We ran r2SCAN+D3(BJ) on C3H20N4O10 (Fmm2) (at 2 GPa) and found that its lowest zone-center optical phonon frequency (negative if imaginary) is 69.39 1/cm.